Formula  Space group  Functional  Remark  Pugh's ratio B/G  Longitudinal elastic wave velocity (v$_l$) [km s⁻¹]  Transverse wave speed c$_T$ [km s⁻¹]  Mean sound velocity v$_m$ [km s⁻¹]  Debye temperature [K]  Lower limit of lattice thermal conductivity [W/m-K]
RhCuAg  P4/nmm  r²SCAN  metallic, and in good metals electrons carry most of the heat  2.63  4.73  2.37  2.66  328  0.90